Computed values

AuCu₃O₂ (gold copper oxide) (space group R3̄m), (0001) surface, slab thickness = 5.8 Å / WC / IP 5.8 eV
BST 50/50 (space group Fm3̄m) / GW (G0W0 from PBE) / calculated electronic band gap 3.2 eV; vs experiment: Ba0.5Sr0.5TiO3 (alloy, Pm-3m): optical gap = 3.96 eV (film)
BaPtP (barium platinum phosphide) (space group P2₁3), neutral phosphorus-site vacancy (V_P), periodic cell with 24 atoms / GGA-PBEsol / average nearest-neighbor outward relaxation at the defect site 0.359 Å / maximum host-atom displacement 0.364 Å
AsGaInSb (space group R3m), lead substitutional on indium (Pb_In), on 1 of 7 sublattice sites / PET-MAD-S 1.6 (machine-learned potential) / energy of substitution 0.9 eV
CdZnO₂ (cadmium zinc oxide) (space group P3m1), neutral oxygen-site vacancy (V_O) (next to 3 Cd and 1 Zn), periodic cell with 36 atoms / r²SCAN / average nearest-neighbor outward relaxation at the defect site -0.204 Å / maximum host-atom displacement 0.336 Å
AuCuSnBi (space group P3m1) / GGA-PBE / formation energy 0.0 eV per atom
intermetallic AgCuAl (space group P3m1), neutral aluminum-site vacancy (V_Al), periodic cell with 27 atoms / PBE+rVV10L (remark: doubtful: the k-mesh, or the interpolation on it, may be too coarse) / N(E) within ~0.4 eV of E_F 0.339 states/eV per atom
Ta₂PdSe₆ (tantalum palladium selenide) (space group C2/m), atomically thin sheet, number of layers: 1 / PBE+D3(BJ) / mean nearest-neighbour (NN) spacing 2.536 Å / out-of-plane distance between the outermost atoms 3.942 Å / lattice parameter a 3.360 Å / b-axis lattice constant 18.86 Å
SnSi₃ (tin silicide) (space group R3m) / PET-OMat-S (machine-learned potential) / atomic volume 24 Å3/atom
NiCu2Al3 (space group P2/m), neutral Cu-on-Ni antisite, 24-atom cell, from the pure elements / r²SCAN (remark: doubtful: it includes the strain energy of another functional's geometry) / formation energy E_f 1.1 eV
S₃SeSnTi (space group Pm), atomically thin sheet, number of layers: 1 / SevenNet-l3i5 (machine-learned potential) (remark: doubtful: it includes the strain energy of another functional's geometry) / formation energy -0.8 eV per atom
LaSc₂GaO₆ (lanthanum scandium gallium oxide) (space group R3) / r²SCAN / formation energy -3.3 eV per atom